At the r2SCAN level, O14S2Sm2Te2Zn [P-1] shows an electrons per atom (filled shells, Te 5p) of 1.9, a band centre from the valence band top (filled shells, Te 5p) of -3.82 eV, an electrons per atom (filled shells, S 3p) of 1.2, a band centre from the valence band top (filled shells, S 3p) of -6.52 eV, an electrons per atom (filled shells, O 2p) of 4.9 and a band centre from the valence band top (filled shells, O 2p) of -2.78 eV.
At the r2SCAN level, AuPtZn6 [C2/m] shows a plasma frequency of 7.18 eV, a rms Fermi velocity of 11.0 ×10⁵ m/s, a resistivity times mean free path of 10.8 ×10⁻¹⁶ Ω m², a lowest plasma frequency of 6.70 eV, a highest plasma frequency of 7.85 eV and a resistivity times mean free path along best axis of 9.29 ×10⁻¹⁶ Ω m².
According to r2SCAN, CrTa5W4 [P4/mmm] has a mean Bader basin volume (Ta) of 15.1 Å³, a mean Bader basin volume (W) of 18.9 Å³ and a mean Bader basin volume (Cr) of 13.8 Å³.
According to r2SCAN, Ca2ZnF6 [P21/c] has an elastic constant (C46) of 3.8 GPa.
According to r2SCAN+rVV10, BaSe3Te [P2_1/c] has a states at the Fermi level per eV per atom of its element (Ba 5d) of 0.035, a states at the Fermi level per eV per atom of its element (Te 5s) of 0.011, a states at the Fermi level per eV per atom of its element (Te 5p) of 0.33 and a states at the Fermi level per eV per atom of its element (Se 4p) of 0.14.
According to r2SCAN+U, BaCF2MnO3 [P6_3/m] has a gap slope with pressure of -24.4 meV/GPa, a calculated gap slope with log volume of 1.56 eV, a calculated least direct gap slope with log volume of 1.34 eV, a log moment slope with log volume of 0.02 and a hydrostatic bulk modulus of 63.8 GPa.
According to r2SCAN+U+rVV10, FeSbO2Br [P21] has a distance to the next valence band of its spin of 0.32 eV.
At the r2SCAN level, Sr4Pd2Al3 [C2/m] shows a nearest neighbours (Pd–Al) of 2.56 Å and a nearest neighbours (Sr–Pd) of 3.13 Å.
According to r2SCAN, Ag3RhSn4Sr2 [P-4m2] has a mean Bader basin volume (Sr) of 20.5 Å³, a mean Bader basin volume (Rh) of 24.7 Å³, a mean Bader basin volume (Ag) of 24.4 Å³ and a mean Bader basin volume (Sn) of 27.1 Å³.
According to r2SCAN, GaMg2N4Sb [Pmn2_1] has an electron density of states mass of 0.20 m_e, an effective density of conduction states at 300 K of 2.2e+18 per cm³, a distance to the next conduction band of 1.83 eV, a hole mass of 1.7 m_e, a hole density of states mass of 3.6 m_e and an effective density of valence states at 300 K of 1.7e+20 per cm³.
At the r2SCAN level, BiO(IO3) [Pca21] shows a r2SCAN gap without the coupling of 2.80 eV. Measurements on BiO(IO3) (Pca21) find an optical gap of 3.2 eV (powder, indirect, hydrothermal 24 h, 30 nm crystallites, diffuse reflectance Tauc plot).
According to r2SCAN+U+rVV10, Cl12CuMn5 [C2/m] has a mean Bader basin volume (Cu) of 10.6 Å³, a mean Bader basin volume (Mn) of 11.2 Å³ and a mean Bader basin volume (Cl) of 28.1 Å³.
According to r2SCAN+rVV10, B3FrH8 [Cmcm] has an electron effective mass of 1.20 m_e.
According to r2SCAN, the 121Sb Mössbauer spectrum of K2LiSbO4 [I-4] has an isomer shift against InSb (Sb) of 6.08 mm/s, a quadrupole coupling (Sb) of -1.62 mm/s, a field gradient Vzz (Sb) of 3.70 ×10²¹ V/m² and a field gradient's asymmetry (Sb) of 0.00.
According to r2SCAN, Al6Au2Zn [Immm] has a states at the Fermi level per eV per atom of its element (Au 5d) of 0.039, a states at the Fermi level per eV per atom of its element (Zn 3d) of 0.010 and a states at the Fermi level per eV per atom of its element (Al 3p) of 0.27.
At the r2SCAN level, BLiRb2S3 [C2] shows a r2SCAN gap without the coupling of 3.39 eV.
At the r2SCAN level, IrRh2Te6 [C2/m] shows a mean interband ε2 from 800 to 2500 nm of 20.
According to r2SCAN, Al3CaZn [I-4m2] has a colour CIELAB (L*) of 81, a colour CIELAB (a*) of 5, a colour CIELAB (b*) of -7 and a colour CIELAB (C*) of 8.
According to r2SCAN, Au2Sn4Y3 [C2/m] has a reflectance (450 nm) of 48 %, a reflectance (550 nm) of 47 %, a reflectance (633 nm) of 47 % and a reflectance (650 nm) of 46 %.
At the r2SCAN level, O5TeW [Cc] shows a bulk modulus of 51 GPa.
According to r2SCAN shifted to the HSE06 gap, N2SeTe2Y4 [C2/m] has a calculated onset above band gap of 0.05 eV, an onset of direct absorption at 10 per μm of 3.07 eV, a direct absorption at 589 nm of 4.4 per μm and an efficiency of an ideal solar cell 0.5 μm thick by direct absorption of 30.4 %.
According to r2SCAN+rVV10, NaTlBr4 [Cmcm] has a distance to the next valence band of 0.00 eV.
At the r2SCAN level, SrAg2In2 [I4/mmm] shows a field gradient Vzz (Sr) of -0.29 ×10²¹ V/m², a field gradient's asymmetry (Sr) of 0.00, a quadrupole coupling size (Sr) of 2.16 MHz, a highest NQR line (Sr) of 0.360 MHz, a field gradient Vzz (Ag) of 4.57 ×10²¹ V/m² and a field gradient's asymmetry (Ag) of 0.00.
At the r2SCAN+rVV10 level, Pd2Sb4Sr3 [C2/m] shows a shear modulus of 27.2 GPa, a Young's modulus of 70.1 GPa, a Poisson ratio of 0.29, a density of 6.26 g/cm³, a hydrostatic bulk modulus of 49.4 GPa and a universal anisotropy index of 0.67.